r2SCAN run on amorphous In-Ga-Zn oxide (In:Ga:Zn = 1:4:1), In atom (bonded to 5 O; to 6 O without the defect; 2.35 Å from the defect) at an O vacancy (charge +2; the missing O was bonded to 1 In, 2 Ga and 1 Zn; nearest metals Ga at 1.9 Å, Zn at 2.2 Å, In at 2.3 Å, Ga at 2.4 Å and Ga at 3.5 Å) (remark: such values missed their lab check, which had only other elements; a learned potential made the glass; includes a lasting rearrangement of the glass) finished: ¹¹⁵In quadrupolar coupling constant C_Q = 92 MHz, EFG tensor asymmetry = 0.39
r2SCAN with semicore states run on amorphous InZnO_x (In/Zn = 1/1), In atom (bonded to 5 O at 2.10 to 2.30 Å), pristine structure from quench run 7 (remark: such values missed their lab check, which had only other elements; a learned potential made the glass; the sign means little, as η is near 1) finished: ¹¹⁵In quadrupolar coupling constant C_Q = 209 MHz
LAK on r2SCAN geometries run on amorphous InGaO_x (In/Ga = 2/1), In atom (bonded to 6 O at 2.09 to 2.25 Å), pristine structure from quench run 6 (remark: such values missed their lab check, which had only other elements; a learned potential made the glass) finished: ¹¹⁵In quadrupolar coupling constant C_Q = -207 MHz
LAK on r2SCAN geometries run on amorphous In-Ga-Zn oxide (In:Ga:Zn = 2:1:1), In atom (bonded to 5 O; 3.11 Å from the defect) at an O vacancy holding one H (charge +1; as H on metal; the missing O was bonded to 3 In; nearest metals In at 1.9 Å, In at 2.1 Å, In at 2.3 Å, In at 3.1 Å and Ga at 3.3 Å) (remark: such values missed their lab check, which had only other elements; a learned potential made the glass) finished: ¹¹⁵In quadrupolar coupling constant C_Q = -114 MHz
r2SCAN run on amorphous In-Ga-Zn-O (In:Ga:Zn = 5:1:6), In atom (bonded to 6 O; 3.44 Å from the defect) at an O vacancy (charge +2; the missing O was bonded to 2 In and 2 Zn; nearest metals In at 2.2 Å, Zn at 2.5 Å, Zn at 2.5 Å, Zn at 2.9 Å and Zn at 3.2 Å) (remark: such values missed their lab check, which had only other elements; a learned potential made the glass; includes a lasting rearrangement of the glass) finished: ¹¹⁵In quadrupolar coupling constant C_Q = 149 MHz, EFG tensor asymmetry = 0.85
r2SCAN run on amorphous InZnO_x (In/Zn = 5/1), In atom (bonded to 5 O; to 4 O without the defect; 3.11 Å from the defect) at an O vacancy (charge +2; the missing O was bonded to 3 In and 1 Zn; nearest metals Zn at 2.1 Å, In at 2.4 Å, In at 2.5 Å, In at 2.6 Å and In at 3.1 Å) (remark: such values missed their lab check, which had only other elements; a learned potential made the glass) finished: ¹¹⁵In quadrupolar coupling constant C_Q = 253 MHz, EFG tensor asymmetry = 0.63
HSE06 on r2SCAN geometries run on amorphous In-Ga-Zn-O (In:Ga:Zn = 10:1:1), In atom (bonded to 5 O; 3.77 Å from the defect) at interstitial H (charge +1; as a hydroxyl; nearest metals In at 2.6 Å, Ga at 2.7 Å, In at 2.7 Å, In at 3.3 Å and In at 3.4 Å) (remark: such values missed their lab check, which had only other elements; a learned potential made the glass; includes a lasting rearrangement of the glass) finished: ¹¹⁵In quadrupolar coupling constant C_Q = 228 MHz
HSE06 on r2SCAN geometries run on amorphous In-Ga oxide (In:Ga = 3:1), In atom (bonded to 6 O; 2.61 Å from the defect) at interstitial H (charge -1; as a hydroxyl; nearest metals In at 2.6 Å, In at 2.6 Å, In at 2.7 Å, In at 2.7 Å and In at 3.1 Å) (remark: such values missed their lab check, which had only other elements; a learned potential made the glass; metals trap two of the electrons, and in HSE06 such forms are almost never as stable as charge +1; includes a lasting rearrangement of the glass) finished: ¹¹⁵In quadrupolar coupling constant C_Q = -70 MHz
LAK on r2SCAN geometries run on amorphous In-Ga-Zn-O (In:Ga:Zn = 2:1:3), In atom (bonded to 5 O; 2.81 Å from the defect) at interstitial H (charge -1; as a hydroxyl; nearest metals Zn at 2.3 Å, In at 2.5 Å, Zn at 2.6 Å, In at 2.8 Å and In at 2.8 Å) (remark: such values missed their lab check, which had only other elements; a learned potential made the glass; it may ionize in a larger cell; metals trap two of the electrons, and in HSE06 such forms are almost never as stable as charge +1) finished: ¹¹⁵In quadrupolar coupling constant C_Q = -182 MHz
HSE06 on r2SCAN geometries run on amorphous InGaO_x (In/Ga = 1/1), In atom (bonded to 5 O; 3.76 Å from the defect) at an O vacancy holding one H (charge -1; as H on metal; the missing O was bonded to 1 In and 3 Ga; nearest metals In at 1.5 Å, Ga at 1.7 Å, Ga at 2.1 Å, Ga at 2.7 Å and Ga at 3.0 Å) (remark: such values missed their lab check, which had only other elements; a learned potential made the glass; metals trap two of the electrons, and in HSE06 such forms are almost never as stable as charge +1; includes a lasting rearrangement of the glass) finished: ¹¹⁵In quadrupolar coupling constant C_Q = -113 MHz
LAK on r2SCAN geometries run on amorphous InZnO_x (In/Zn = 2/1), In atom (bonded to 5 O at 2.09 to 2.24 Å), pristine structure from quench run 3 (remark: such values missed their lab check, which had only other elements; a learned potential made the glass) finished: ¹¹⁵In quadrupolar coupling constant C_Q = 196 MHz
LAK on r2SCAN geometries run on amorphous In2O3, In atom (bonded to 6 O; 2.72 Å from the defect) at interstitial H (charge +1; as a hydroxyl; nearest metals In at 2.4 Å, In at 2.7 Å, In at 2.8 Å, In at 2.9 Å and In at 3.7 Å) (remark: such values missed their lab check, which had only other elements; a learned potential made the glass) finished: ¹¹⁵In quadrupolar coupling constant C_Q = -150 MHz